Computed values

Q: What does DFT (r2SCAN) give for the (001) face of Cu₄MnSe₄ (I4̄2m, tetragonal) (22.2 Å film)?
A: The work function Φ is 4.57 eV.